PBEsol gives rhombohedral CoRh3Ru3 (11-20) [R3m, rhombohedral] (4.0 Å thick layer) a work function of 4.5 eV.